DFT results

Within anisotropic Eliashberg theory in r2SCAN, Nb2Ge [I4/mcm] is found to have an anisotropic Migdal–Eliashberg critical temperature Tc calculated with r²SCAN of 6.5 K. As measured, Nb2Ge (phase not stated) has a superconducting temperature of 1.9 K.

Ca2Mg2(CN2)N2 [Pnma] was studied in DFT-HSE06, where its formation energy per atom equals -0.72 eV atom⁻¹.

MoCrC2 [P-6m2] (spin-orbit: if heavy) was studied in DFT-r2SCAN, where its line resistivity at 8 nm linewidth and 300 K (square cross-section, r2SCAN with any spin-orbit coupling correction) equals 21.2 uOhm cm.

TaO2 [Pca21] (no spin) was studied in DFT-r2SCAN, where its mass per unit volume equals 11.35 g/cc, its cohesive energy Ec equals 7.24 eV atom⁻¹ and its density of states at the Fermi level equals 0.453 per eV per atom. In experiments on TaO2 (phase not stated), the density is 10 g/cm³ (tetragonal).

OsIr3Al4 [Im-3m] was studied in DFT-r2SCAN, where its formation energy per atom equals -0.95 eV atom⁻¹.

Ga2Ge2S7 [Cmc21] was studied in DFT-r2SCAN, where its mass per unit volume equals 3.35 g/cc, its E_hull (compound itself excluded from the hull) equals 23 meV/atom and its cohesive energy Ec equals 3.67 eV atom⁻¹.

Within DFT-r2SCAN, Re4CN [P-6m2] is found to have a formation energy per atom of -0.07 eV atom⁻¹.

Within r2SCAN+rVV10, ScMgAl2 [P42/mmc] is found to have a mass per unit volume of 2.76 g/cc, an E_hull (compound itself excluded from the hull) of 50 meV/atom, a cohesive energy Ec of 3.73 eV atom⁻¹ and a density of states at the Fermi level of 0.32 per eV per atom.